cubic Mo$_{3}$Nb (space group Fm$\bar{3}$m, no. 225) / PBEsol, fully quasi-harmonic / mean linear thermal expansion at 300 K in the full quasi-harmonic approximation by PBEsol: 5.2 10⁻⁶/K
SmZn (space group Pm-3m) / PBEsol, fully quasi-harmonic / mean linear thermal expansion at 300 K in the full quasi-harmonic approximation by PBEsol: 13.9 10⁻⁶/K
La2Rh2In (space group P4/mbm) / GGA-PBEsol / mean linear thermal expansion at 300 K in the full quasi-harmonic approximation by PBEsol: 16.7 10⁻⁶/K
orthorhombic Al$_{2}$NiSc (space group Cmcm, no. 63) / PBEsol, fully quasi-harmonic / mean linear thermal expansion at 300 K in the full quasi-harmonic approximation by PBEsol: 11.1 10⁻⁶/K